formula & case & theory & As partial atomic charge (IAO) [e] & mean intrinsic atomic orbital (IAO) charge per H$_{3}$SiO$_{4}$ ligand [e] & average oxo ligand charge (IAO) [e] & IAO charge on the most positive H [e] \\
\hline
aqueous-phase [AsO$_{2}$(H$_{3}$SiO$_{4}$)$_{2}$]− & tetrahedral, singlet, ligand bound by 2 O, protonated at O ×6; ligand, in any protonation state: silicate & ωB97M-V/SMD//B3LYP-D4 with no outer waters & 2.13 & -0.54 & -1.03 & 0.433 \\